Computed values

DD-RSH-CAM run on orthorhombic antimony selenide, C-on-Sb substitution, 4c site, 5-fold coordinated by selenium, average site–Se distance 2.84 Å (remark: this method missed its lab check) finished: highest stable charge = 1 e, lowest stable charge = -1 e
LAK on r2SCAN geometries run on a-InGaZnO (In:Ga:Zn = 10:1:1), In atom (bonded to 5 O; 3.79 Å from the defect) at an O vacancy holding one H (charge -1; as H on metal; the missing O was bonded to 3 In; nearest metals In at 2.1 Å, In at 2.2 Å, In at 2.4 Å, Ga at 2.9 Å and In at 3.5 Å) (remark: such values missed their lab check, which had only other elements; a learned potential made the glass; it may ionize in a larger cell; metals trap two of the electrons, and in HSE06 such forms are almost never as stable as charge +1; includes a lasting rearrangement of the glass) finished: quadrupole coupling C_Q of ¹¹⁵In = 221 MHz